Within optB88-vdW//r²SCAN+rVV10, the reaction HfCl4 → HfCl4* (between the inhibitors) at a full inhibitor layer of (dimethylamino)trimethylsilane (bound by SiMe3(NMe2) → SiC5H14N* + ½ H2; 2.0 per nm²) on clean W(110) surface (1.48 nm² periodic slab model) (remark: not checked against measurements; the inhibitors move aside, over an unknown barrier; the top may be a constrained point on the way into the layer) is found to have a TS energy relative to separated reactants of -0.03 eV and an activation energy E_a referenced to the adsorbed state of 0.48 eV.
The reaction Ru(tmm)(CO)3 → C7H5O3Ru* + H* (by C-H scission; Ru(tmm)(CO)3 = tricarbonyl(trimethylenemethane)ruthenium) at a full inhibitor layer of aniline (bound by aniline → C6H6N* + ½ H2; 2.0 per nm²) on clean Co(0001) surface (1.47 nm² periodic slab model) was studied in rev-vdW-DF2//r²SCAN+rVV10 (remark: not checked against measurements; the inhibitors move aside, over an unknown barrier; the top may be a constrained point on the way into the layer), where its TS energy relative to separated reactants equals 0.16 eV and its transition-state energy difference between the inhibited and uninhibited surfaces (inhibited − uninhibited, each at its best site) equals 2.35 eV.
The reaction [C5H7O2]* + MoCp2H2 → H* + [C5H7O2]MoH(C5H5)2 (MoCp2H2 = bis(cyclopentadienyl)dihydridomolybdenum) at a full inhibitor layer of acetylacetone (enol) (bound by Hacac + OH* → C5H7O2* + H2O; 3.6 per nm²) on amorphous Al2O3 with 7.2 OH/nm² (1.11 nm² periodic slab model) was studied in r²SCAN+rVV10 (remark: not checked against measurements; from a constrained structure, not a true saddle; one patch of a glass that a learned potential made; the slab has a lower form), where its TS energy relative to separated reactants equals 8.14 eV and its activation energy E_a referenced to the adsorbed state equals 8.78 eV.
The reaction HfCl4 → HfCl3* + Cl* at a full inhibitor layer of acetylacetone (enol) (bound by Hacac → C5H7O2* + ½ H2; 2.4 per nm²), less one molecule per cell, on clean Pt(111) surface (1.67 nm² periodic slab model) was studied in optB88-vdW//r²SCAN+rVV10 (remark: not checked against measurements; from a constrained structure, not a true saddle), where its TS energy relative to separated reactants equals -1.49 eV, its activation energy E_a referenced to the adsorbed state equals 0.28 eV and its transition-state energy difference between the inhibited and uninhibited surfaces (inhibited − uninhibited, each at its best site) equals -0.27 eV.
The reaction HfCl4 → HfCl3* + Cl* at a full inhibitor layer of acetylacetone (enol) (bound by Hacac → C5H7O2* + ½ H2; 2.5 per nm²) on bare Ru(0001) (1.57 nm² cell) was studied in optB88-vdW//r²SCAN+rVV10 (remark: not checked against measurements; the inhibitors move aside, over an unknown barrier), where its TS energy relative to separated reactants equals -0.83 eV, its activation energy E_a referenced to the adsorbed state equals 0.43 eV, its transition-state energy difference between the inhibited and uninhibited surfaces (inhibited − uninhibited, each at its best site) equals 1.42 eV and its reaction energy before product desorption, relative to the separated reactants equals -1.19 eV.
Within HSE06-D3(BJ)//r²SCAN+rVV10, the reaction O-H* + RuO4 → O-RuO3(OH)* at a full inhibitor layer of (dimethylamino)trimethylsilane (bound by SiMe3(NMe2) + H* → SiC3H9* + C2H7N; 2.8 per nm²), less one molecule per cell, on amorphous SiO2 with 4.1 OH/nm² (1.45 nm² periodic slab model) (remark: not checked against measurements; one patch of a glass that a learned potential made; the slab has a lower form) is found to have a TS energy relative to separated reactants of 1.14 eV, an activation energy E_a referenced to the adsorbed state of 1.67 eV and a transition-state energy difference between the inhibited and uninhibited surfaces (inhibited − uninhibited, each at its best site) of 0.34 eV.
Within optB88-vdW//r²SCAN+rVV10, the reaction Ru(tmm)(CO)3 → C7H5O3Ru* + H* (by C-H scission; Ru(tmm)(CO)3 = tricarbonyl(trimethylenemethane)ruthenium) at a full inhibitor layer of acetic acid (bound by AcOH → C2H3O* + O* + ½ H2; 3.9 per nm²) on bare Mo(110) (1.54 nm² cell) (remark: not checked against measurements; an unconfirmed saddle; the inhibitors move aside, over an unknown barrier) is found to have a TS energy relative to separated reactants of 0.28 eV, an activation energy E_a referenced to the adsorbed state of 0.91 eV and a transition-state energy difference between the inhibited and uninhibited surfaces (inhibited − uninhibited, each at its best site) of 4.57 eV.
Within r²SCAN+rVV10, the reaction Si-N + HF → Si-F + H-N of one molecule with one Si-N bond in Si4O5N2 with an amorphous structure (mean value for 3 representative bonds) (remark: barely checked against measurements; a learned potential made the glass; probably about 0.2 eV too low, to judge by coupled cluster on molecules; at some sites the attacked bond doesn't fully break; at some sites a higher saddle may lie on the way) is found to have an E(TS) − E(free molecule) − E(empty glass) of 0.87 eV and an E_a (from the molecule's lowest state next to the bond) of 1.39 eV.
Within optB88-vdW//r²SCAN+rVV10, the reaction Mo(NtBu)2(NMe2)2 → Mo(NtBu)2(NMe2)* + NMe2* (Mo(NtBu)2(NMe2)2 = bis(tert-butylimido)bis(dimethylamido)molybdenum) at a full inhibitor layer of butanal (bound by butanal → C4H7O* + ½ H2; 5.6 per nm²) on bare TiN(100) (1.78 nm² cell) (remark: not checked against measurements; from a constrained structure, not a true saddle; the inhibitors move aside, over an unknown barrier) is found to have a TS energy relative to separated reactants of 3.64 eV and a transition-state energy difference between the inhibited and uninhibited surfaces (inhibited − uninhibited, each at its best site) of 6.26 eV.
The reaction O-H* + Ru(tmm)(CO)3 → O-Ru(CO)3(tmm·H)* (Ru(tmm)(CO)3 = tricarbonyl(trimethylenemethane)ruthenium) at a full inhibitor layer of aniline (bound by aniline + OH* → C6H6N* + H2O; 2.3 per nm²), less one molecule per cell, on hydroxylated monoclinic ZrO2(-111), with 4.5 bridging OH per nm² (1.33 nm² cell) was studied in optB88-vdW//r²SCAN+rVV10 (remark: not checked against measurements; other bonds change too), where its TS energy relative to separated reactants equals 0.13 eV, its activation energy E_a referenced to the adsorbed state equals 1.24 eV, its transition-state energy difference between the inhibited and uninhibited surfaces (inhibited − uninhibited, each at its best site) equals 0.01 eV and its reaction energy before product desorption, relative to the separated reactants equals -0.32 eV.
The reaction MoCl5 → MoCl4* + Cl* at a full inhibitor layer of acetylacetone (enol) (bound by Hacac + OH* → C5H7O2* + H2O; 2.0 per nm²) on amorphous TiO2 with 4.1 OH per nm² (1.46 nm² cell) was studied in HSE06-D3(BJ)//r²SCAN+rVV10 (remark: not checked against measurements; from a constrained structure, not a true saddle; one patch of a glass that a learned potential made; the top may be a constrained point on the way into the layer), where its TS energy relative to separated reactants equals -1.03 eV and its transition-state energy difference between the inhibited and uninhibited surfaces (inhibited − uninhibited, each at its best site) equals 0.54 eV.
Within optB88-vdW//r²SCAN+rVV10, the reaction N-[C4H8O]* + Ru(EtCp)(dmpd) → N-Ru(EtCp)* + [C4H8O]dmpd* (Ru(EtCp)(dmpd) = (2,4-dimethylpentadienyl)(ethylcyclopentadienyl)ruthenium) at a full inhibitor layer of butanal (bound by butanal → C4H8O*; 0.9 per nm²) on amorphous Si3N4 with 4.3 NH2 and 4.3 NH per 100 Å² of surface (1.16 nm² periodic slab model) (remark: not checked against measurements; from a constrained structure, not a true saddle; its edge-sharing tetrahedra may be unusually reactive; one patch of a glass that a learned potential made; the slab has a lower form) is found to have a TS energy relative to separated reactants of 5.08 eV.